Crystal	Symmetry	Case	Functional	Remark	Result	experiment
GaIn3TeSe2S	Pm	-	PBEsol	doubtful: it relaxed to a cell whose proportions differ from the given one's by over 8%	average electronic part of the relative permittivity 15.26; mean long-wavelength refractive index 3.907	-
SrCs2F4	I4/mmm	+1% biaxial strain in the (001) plane	PBEsol	-	average electronic part of the relative permittivity 2.270; mean long-wavelength refractive index 1.507; double refraction (n_e − n_o) 0.021	-
Ba2AuP	R3m	-	PBEsol	doubtful	average electronic part of the relative permittivity 11.29; mean κ_lat (T = 300 K) 0.929 W/(m K); κ_lat ⊥ c at room temperature 0.971 W/(m K); c-axis lattice thermal conductivity at room temperature 0.844 W/(m K); isotropic average of the lattice thermal conductivity tensor at room temperature in the absence of isotopic disorder 0.929 W/(m K); mean long-wavelength refractive index 3.361	-
Mg2HfTiN4	P2/m	-	PBEsol	doubtful	average electronic part of the relative permittivity 9.989; mean long-wavelength refractive index 3.161	-
WAl2O6	P-31m	-3.6% biaxial strain in the (0001) plane	AM05	-	average electronic part of the relative permittivity 5.267; mean long-wavelength refractive index 2.295; double refraction (n_e − n_o) 0.257	-
Ag2CsI3	Immm	-	PBEsol	-	average electronic part of the relative permittivity 5.081; mean long-wavelength refractive index 2.254	-
ZnHgMg2Te4	Pmm2	+1.6% biaxial strain in the (100) plane	PBEsol	doubtful	average electronic part of the relative permittivity 8.257; mean long-wavelength refractive index 2.873	-
CdNaCsSe2	I-4m2	-	PBEsol	doubtful	average electronic part of the relative permittivity 5.454; mean long-wavelength refractive index 2.335	-
Li2Na2Cs4Te3Se	Fmm2	-	r²SCAN+D3(BJ)	-	average electronic part of the relative permittivity 4.018; mean long-wavelength refractive index 2.004	-
orthorhombic magnesium silicon nitride	-	+2.4% uniaxial strain along [100]	r²SCAN+D3(BJ)	-	average electronic part of the relative permittivity 4.085; mean long-wavelength refractive index 2.021	-
Cs3SO4H	P-43m	-	PBEsol	-	average electronic part of the relative permittivity 2.735; mean long-wavelength refractive index 1.654; double refraction (n_e − n_o) 0.000	-
aluminum phosphide (AlP)	P42/mnm	-	PBEsol	-	average electronic part of the relative permittivity 8.055; mean long-wavelength refractive index 2.838; double refraction (n_e − n_o) -0.050	AlP (F-43m): electronic permittivity = 7.5 (300 K); AlP (zincblende, F-43m): refractive index = 3 (300 K)